Ca6Ge2NF in Fm-3m, hole transport | HSE06 with spin–orbit coupling | Seebeck coefficient at 900 K (doping 1e+18 per cm³) 333 μV/K | Seebeck coefficient at 900 K (doping 1e+19 per cm³) 367 μV/K | Seebeck coefficient at 900 K (doping 1e+20 per cm³) 198 μV/K | Seebeck coefficient at 900 K (doping 1e+21 per cm³) 84 μV/K
vimsite (CaB2O2(OH)4) | r²SCAN | highest mode slope -6.3 cm-1/GPa | highest mode Gruneisen parameter -0.12 | least Gruneisen parameter of modes from 50 cm-1 -0.47 | bulk modulus 74 GPa
Zn2SnSe4 in I-4 | r²SCAN+rVV10 and r²SCAN | largest shear thickness coupling k2 1.0 % | largest clamped film e31f 0.19 C/m² | largest harvesting figure 0.4 GPa
La2Mo3O12 in P-42_1m | r²SCAN | elastic constant (C11) 90.5 GPa | elastic constant (C12) 37.7 GPa | elastic constant (C13) 32.4 GPa | elastic constant (C33) 81.5 GPa | elastic constant (C44) 18.3 GPa | elastic constant (C66) 22.4 GPa
CaHf(PO4)2 in C2/m, hole transport | HSE06 with spin–orbit coupling | highest power factor over relaxation time (300 K) 17 ×10¹⁰ W/(m K² s) | highest power factor over relaxation time (600 K) 23 ×10¹⁰ W/(m K² s) | highest power factor over relaxation time (900 K) 26 ×10¹⁰ W/(m K² s)
Sc3MgO in Pm-3m | r²SCAN (remark: without LO-TO splitting) | top optical phonon 411 cm-1
Cs2Pt in P6_3/mmc | HSE06 | electronic permittivity 5.98 | refractive index 2.45 | birefringence 0.104 | reflectance below the gap 0.176 | electronic polarisability 17.0 Å³ per formula unit
Co3Sn2S2 in R-3m | r²SCAN | nearest neighbours (Co–S) 2.14 Å | nearest neighbours (Co–Sn) 2.66 Å
half-Heusler TaRhSn | r²SCAN (remark: without LO-TO splitting) | top optical phonon 223 cm-1
Pd2OF3 in Pm | PBEsol+U (remark: signs depend on the cell's orientation) | piezoelectric strain coefficient (d11) -1.9 pC/N | piezoelectric strain coefficient (d12) 0.2 pC/N | piezoelectric strain coefficient (d13) 3.2 pC/N | piezoelectric strain coefficient (d15) -0.6 pC/N | piezoelectric strain coefficient (d24) 0.7 pC/N | piezoelectric strain coefficient (d26) -4.0 pC/N
K3O(NO2) in I4cm | r²SCAN | elastic constant (C11) 36.5 GPa | elastic constant (C12) 20.9 GPa | elastic constant (C13) 13.1 GPa | elastic constant (C33) 56.2 GPa | elastic constant (C44) 11.9 GPa | elastic constant (C66) 15.4 GPa
Ag2GeS3 in Imm2 | r²SCAN | mean on site force constant (Ag) 45 N/m | mean on site force constant (Ge) 218 N/m | mean on site force constant (S) 130 N/m